Computed values

Compound & Symmetry & System & Method & Remark & Result \\
\hline
Ti4Ta3VC8 & C2/m & under uniaxial strain of -1.2% in the [001] direction & DFT-LDA & doubtful: the average over energy may be far from the value at the Fermi level itself, and can even change the other way & density of states within about 0.4 eV of the Fermi level 0.341 states/eV per atom \\
CdSbSnBr & Pmmn & +0.75% uniaxial strain along [010] & GGA-PBEsol & - & volume 27.4 Å³/atom \\